Measurements on ZnS (6H, P63mc) at ambient pressure find a band gap of 3.84 eV. At the AM05 level, 6H-ZnS (at 3 gigapascals) shows a calculated band gap of 2.4 eV.

According to r2SCAN, Fr2KScBr2Cl4 in I4/mmm has an energy of formation of -2.3 eV/atom.